Simulation summary

Task: estimate the PET-OMat-S (machine-learned potential) result for La3 Mn4 Sn4 [Immm] (remark: not the ground state).
Answer: E_form -0.34 eV/atom

Task: estimate the DFT-HSE06 result for the Co1 Mo1 Nb1 Ti1 (100) surface [Imm2] (9.6 Å slab).
Answer: work function φ 3.91 eV

Task: estimate the DFT-HSE06 result for the Br3 Cd1 In1 (010) surface [Pnma] (8.1 Å slab).
Answer: electron affinity 2.62 eV

Task: estimate the PBEsol+D3(BJ)+SOC result for a sheet of I1 N1 Th1.
Answer: VBM depth below vacuum 5.61 eV

Task: estimate the DFT-PBEsol result for a (010) film of AgOF (about 10 Å thick (on the ordered crystal's own axes)) (remark: doubtful: the cell's symmetry or starting geometry may have kept it from a lower structure).
Answer: out-of-plane distance between the outermost atoms 7.447 Å

Task: estimate the DFT-HSE06 result for neutral Cu_i in Bi1 Fe1 La2 O6 [R3] (30-site supercell).
Answer: calculated largest Eg near the Fermi energy 1.919 eV, calculated E_gap (HOMO-LUMO) 1.919 eV, net μ_spin per cell 14 Bohr magnetons and largest single-site spin moment (m_max) 4.164 Bohr magnetons

Task: estimate the DFT-r2SCAN result for neutral N_i in Ba3 O9 Sc1 Ti2 [P-3m1] (30-site supercell).
Answer: maximum displacement of a host atom from its unrelaxed position 0.393 Å

Task: estimate the DFT (LDA) result for the ordered Si0.5Sn0.5 (001) surface [I213] (14.3 Å thick hydrogen-passivated film) (remark: doubtful: it includes the strain energy of another functional's geometry).
Answer: excess energy per unit surface area vs. the bulk and free H2 molecules -0.035 J m-2

Task: estimate the r2SCAN+SOC result for Ag2 Al9 Ca3 [C2/m].
Answer: electronic density of states near the Fermi level (within about 0.4 eV) 0.238 states/eV per atom

Q: What does r2SCAN+SOC give for Ti2TaNbN4 [I4/mmm]?
A: The calculated Eg is 0.00 eV.

When MnAl (τ, P4/mmm) is measured, the ordered moment is 1.94 μB (for Mn).
Q: What does DFT-PBEsol give for MnAl [Pm-3m]?
A: The electronic density of states near the Fermi level (within about 0.4 eV) is 0.975 states/eV per atom, the spin polarisation near the Fermi level is -76.45 % and the largest single-site spin moment (m_max) is 1.847 Bohr magnetons.

Q: What does DFT (LDA) give for Mn_Cu (next to 10 Cu and 2 Ti) in Cu8 Ti1 [I4/mmm] (1-in-24 replacement) (remark: doubtful)?
A: The net μ_spin per cell is 1.393 Bohr magnetons.